Q: What does HISS+SOC give for orthorhombic yttrium cobalt boride YCo2B2 [Fddd] (using the YIr2B2 cell parameters)?
A: The average DOS within approximately ±0.2 eV of the Fermi level is 0.289 states/eV per atom.

Task: estimate the rVV10 result for rhombohedral indium telluride In3Te4 [R-3m].
Answer: calculated energy band gap 0.00 eV

Task: estimate the TASK result for spinel Ga2ZnO4 [Fd-3m].
Answer: reciprocal of the direction-averaged inverse hole effective mass 1.577 m₀

Task: estimate the r²SCAN result for monoclinic zirconium niobium boride Zr2Nb2B3 [C2/m].
Answer: average DOS within approximately ±0.2 eV of the Fermi level 0.460 states/eV per atom

Task: estimate the GGA-PBEsol result for orthorhombic OsSbP [Pmn2_1].
Answer: elastic-constant Debye temperature TD 418.8 K

Task: estimate the rev-vdW-DF2 result for URe2 [Cmcm] (+3% biaxial strain in the (001) plane).
Answer: average DOS within approximately ±0.4 eV of the Fermi level 1.728 states/eV per atom

Q: What does LDA give for LiAu2F4 [Fd-3m]?
A: The heat of formation is -1.27 eV/atom.

Q: What does PET-OMat-S (machine-learned potential) give for hexagonal potassium tungsten fluoride K2WF6 [P-62m]?
A: The volume per atom is 15.4 Å³ per atom.

Task: estimate the GGA-PBEsol result for tetragonal Cu-Ag-In compound Cu3AgIn5 [I-4m2].
Answer: average DOS within approximately ±0.2 eV of the Fermi level 0.314 states/eV per atom

Task: estimate the HSE06+D3(BJ) result for C4H12CdI2N4O4 [Fdd2].
Answer: calculated minimum direct band gap 4.817 eV

Q: What does r²SCAN give for orthorhombic hafnium niobium oxide Hf3NbO8 [Cmmm] (uniaxially strained by +1.5% along [010])?
A: The average DOS within approximately ±0.4 eV of the Fermi level is 0.416 states/eV per atom, the elastic strain energy is 3.501 meV/atom and the uniaxial stress (tension positive) is 7.048 GPa.

Task: estimate the r2SCAN+D3(BJ) result for Sn4TeS7 [P3m1] (-1.5% biaxial strain in the (0001) plane).
Answer: strain perpendicular to the (0001) plane 1.230 %